First-principles data

According to rev-vdW-DF2, an ordered monolayer of the alcohol C12H26O (R-OH → RO* + H*, R = dodecyl, H* on a surface anion) on adsorbate-free RuO2(110) (5.1 molecules per nm², 2 per cell) (remark: r2SCAN+rVV10's magnetism here may be an artefact; protons moved, so the layer isn't quite the equation's product; without spin, though the layer may be magnetic) has a count of tail torsion angles in the gauche state of 0 per cell, a mean number of surface anchoring bonds of 1 per molecule and an average O–Ru bond length (molecule–surface) of 2.12 Å.